| Formula | Space group | Case | Theory | Remark | Result |
|---|---|---|---|---|---|
| LiAu2 | Fd-3m | - | r²SCAN | - | density ρ 11.56 g/cm^3; energy relative to competing phases 93 meV per atom; E_coh per atom 3.14 eV/atom; D(EF) 0.28 per eV per atom |
| Hf3GeO8 | P2/c | - | r2SCAN, of the electrons alone, at long wavelengths | - | index of refraction 2.137; birefringence 0.061 |
| CaMgIn6 | Fm-3m | - | r²SCAN | - | density ρ 6.25 g/cm^3; energy relative to competing phases 36 meV per atom; E_coh per atom 2.50 eV/atom; D(EF) 0.42 per eV per atom |
| SrMgGe | Pnma | - | r²SCAN | - | calculated bandgap 0.32 eV |
| ZrIn3SiTe | P4/nmm | - | r²SCAN | - | density ρ 6.72 g/cm^3; E_coh per atom 3.72 eV/atom; D(EF) 0.33 per eV per atom |
| CaZn2Al2 | I4/mmm | - | r2SCAN+rVV10 | - | ΔEf -0.33 eV/atom |
| CuSi2P3 | Cc | - | HSE06 | - | calculated minimum direct band gap 0.97 eV |
| LaBiO2Cl2 | P4/nmm | - | r2SCAN+D4 | without LO-TO splitting | highest Γ-point phonon frequency 536 cm⁻¹ |
| AuCu3-type LaPd3 | - | - | r²SCAN | - | ρph(300 K) along the best-conducting direction (r2SCAN) 7.79 μΩ-cm; ratio of the largest to the smallest principal resistivity calculated with r2SCAN 1; phonon-limited resistivity at 77 K from the Ziman formula (r2SCAN) 1.54 μΩ-cm; phonon-limited temperature coefficient of resistivity α (r2SCAN, 300 K) 0.35 % per K; Drude scattering time τ at 300 K 29.5 fs; plasma energy ħω_p (r2SCAN) 4.61 eV |
| MgInGaTe4 | I-4 | - | r2SCAN+rVV10 | - | ΔEf -0.59 eV/atom |
| BaHfV2O8 | C2/m | - | HSE06 | - | calculated minimum direct band gap 4.75 eV |
| elpasolite Cs2KScCl6 | - | - | r2SCAN+rVV10 | - | ΔEf -2.48 eV/atom |
| TaSeS2 | P21/m | - | vdW-DF3-opt2 | - | mean atomic volume 19.8 Å³ per atom |
| ScHgH | P4/nmm | - | PBEsol | - | magnetic moment 0.00 Bohr magnetons per atom |
| InOOH-type ScO(OH) | - | - | r2SCAN+rVV10 | - | mean atomic volume 9.4 Å³ per atom |
| Hg3Br2 | C2/m | - | r2SCAN+rVV10 | - | ΔEf -0.38 eV/atom |
| Te2SeO7 | P-1 | - | G0W0@r2SCAN (with r2SCAN's spin-orbit coupling added) | - | calculated lowest direct energy gap at the G0W0 level including spin–orbit interaction 5.15 eV; calculated energy difference between the lowest direct and fundamental quasiparticle gaps (G₀W₀ including spin–orbit coupling) 0.02 eV |
| KLi5Se3 | Amm2 | - | r2SCAN+rVV10 | without LO-TO splitting | highest Γ-point phonon frequency 455 cm⁻¹ |
| NaHg2 | P6/mmm | - | r²SCAN | - | intermediate principal plasma energy normalized to the largest 0.78 |
| K2Na3LiSb2 | P-4m2 | gap: HSE06, wavelength: 589, thickness: 500 | r²SCAN | - | calculated Kane energy EP of the lowest direct interband transition 9.44 eV |
| Ca(OH)F | P21/m | - | PBE0 | - | calculated bandgap 7.34 eV |
| CsRhPd2Sb2 | P-3m1 | wavelength: 633, thickness: 10 | PBEsol, from the optical spectrum | - | Drude plasma energy ħω_p 4.31 eV |
| CuSnNbS5 | P21/m | - | HSE06 | - | calculated bandgap 0.91 eV |
| vacancy-ordered double perovskite Rb2PdBr6 | - | - | r2SCAN+rVV10 | - | density ρ 4.59 g/cm^3; energy relative to competing phases -82 meV per atom; E_coh per atom 2.82 eV/atom |